VASP (PBEsol) run on beryllium-doped BAs with a dopant concentration of 10^18.5 cm⁻³, annealed at 575 °C after growth at 900 °C, an anion share of 0 and a hydrogen partial pressure of 10^−3 bar finished: common logarithm of the number of holes per cubic centimeter = 18.42, supersaturation (μ − μ_sat) = -0.547 eV
VASP (PBEsol) run on MoTe2 grown at 800 °C (anion share 0.4) with Sb at a doping level of 10^15.8 cm⁻³ finished: common logarithm of the number of holes per cubic centimeter = 15.78, supersaturation (μ − μ_sat) = -0.852 eV
VASP (PBEsol with hybrid band edges) run on GaAs, doped with 10^18.35 cm⁻³ Be, grown at 1000 °C with anion share 0.25 finished: common logarithm of the number of holes per cubic centimeter = 18.35, log10 of the compensating charge concentration in cm⁻³ = 14.52, supersaturation (μ − μ_sat) = -0.845 eV
VASP (PBEsol with hybrid band edges) run on GaAs grown at 1000 °C (anion share 0.65) with Mg at a doping level of 10^19.3 cm⁻³ finished: common logarithm of the number of holes per cubic centimeter = 19.28, acceptor energy level = 0.0203 eV, log10 of the solubility limit in cm⁻³ = 19.25, supersaturation (μ − μ_sat) = 0.0218 eV